DFT results

Within r²SCAN, a neutral vacancy on the Ga sublattice (next to 3 N and 1 P) in Ga₅AlN₃P₃ (Cm) (pure-element reservoirs, 36-atom supercell) is found to have an E_f of 4.55 eV.
Neutral antisite In on the Sb sublattice (site 1 of 2) in In₂PSb (P1) (32 atoms/cell) was studied in HSE, where its theoretical largest eigenvalue gap in the neighborhood of the Fermi level equals 0.310 eV and its theoretical HOMO-LUMO energy gap ΔE_HL equals 0.310 eV.
RbSbO₂ (C2/c) was studied in HSE, where its V/N equals 21.8 Å^3/atom.
Within HSE, a substitutional Br impurity at the B site in YB₆ (Pm-3m) (site fraction 1/24) is found to have a density of electronic states g(E) within roughly 0.4 eV on either side of the Fermi level of 0.055 states/eV per atom.
The (001) surface of SrNbO3 (Pnma) (8.5 Å film) was studied in GGA-PBEsol, where its surface energy per unit area equals 1.40 J/m^2.
the Sc₂TeS(11-20) surface (P6₃/mmc) (5.7 Å thick layer) was studied in GGA-PBEsol, where its surface energy per unit area equals 1.00 J/m^2.
Within r²SCAN, the KGdTe₄(100) surface (P4/nbm) (6.7 Å thick layer) is found to have a surface energy per unit area of 0.38 J/m^2.
the Ir₄Ni(10-11) surface (R-3m) (4.6 Å thick layer) was studied in GGA-PBEsol, where its density of electronic states g(E) within roughly 0.2 eV on either side of the Fermi level equals 1.740 states/eV per atom.
the Mg₂Sc₆N(111) surface (Fm-3m) (20.9 Å thick layer) was studied in GGA-PBEsol, where its theoretical energy gap equals 0.00 eV.
CsLiHgF6 (P312) was studied in LDA (remark: doubtful: it includes the strain energy of another functional's geometry), where its formation energy from the elements equals -2.01 eV/atom.
the CsRbBr₂F₂(100) surface (I4mm) (10.4 Å thick layer) was studied in HSEsol+SOC (remark: doubtful: it includes the strain energy of another functional's geometry), where its surface energy per unit area equals 0.20 J/m^2.
Within r²SCAN, W substituting for V in tetragonal LaVO4 (I41/amd) (25% W) is found to have a total spin magnetic moment of the cell of 0.926 Bohr magnetons and a maximum site-projected spin moment of 0.202 Bohr magnetons.
Within HSE12, CaPb2Te3 (Immm) is found to have a theoretical energy gap of 1.78 eV.
Within r2SCAN+SOC, IrAuSn₄ (P4/mmm) is found to have a density of electronic states g(E) within roughly 0.2 eV on either side of the Fermi level of 0.351 states/eV per atom.
the Zr₂Ti₃Ge₄(010) surface (P2₁/c) (10.3 Å thick layer) was studied in HSE, where its theoretical energy gap equals 0.00 eV.
The (010) surface of Pb4SnSe4Te (Cm) (6.5 Å film) was studied in r²SCAN, where its surface energy per unit area equals 0.43 J/m^2.